With HSE06, we obtain for a substitutional Co impurity at the Ga site (Co_Ga) in InGaZnO4 (indium gallium zinc oxide) in P2/m (Ga and Zn ordered in rows, charge +1, spin 3/2, about Cs symmetry, nucleus: Zn with 4 O at 1.97 to 2.01 Å, 3.36 Å from the atom with the most spin, mean of 2 alike) (remark: the ground state is unsure; the isotropic part lacks core polarization) an isotropic ⁶⁷Zn hyperfine coupling a of 1.16 MHz and an axial ⁶⁷Zn hyperfine coupling b (A∥ = a + 2b) of 0.38 MHz.